Computed values

crystal  symmetry  system  functional  mean distance to the nearest neighbour [Å]  mean distance from the Sc site to its 16 nearest neighbours [Å]
Ir4ScMg  F-43m, #216  on the lattice of MgYIr4  DFT (PBEsol)  2.765  3.102